## TlAgF4 in No. 166
HSEsol results
magnetic moment: 0.00 μB/atom

## CsPdF4 in No. 15
r²SCAN results
volume: 17.3 Å³/atom